Calculated properties

DD-PBE0 on HSE06 geometries predicts that the N_i-Mn_Ga associate in GaN (charge -1, spin 2, about Cs symmetry, nucleus: Ga with 4 N at 1.89 to 1.96 Å, 3.21 Å from the atom with the most spin, mean of 2 alike) has a ⁶⁹Ga quadrupole coupling constant of -14.1 MHz and a spin-up minus spin-down electron count in the atom's Voronoi cell of 0.008 electrons.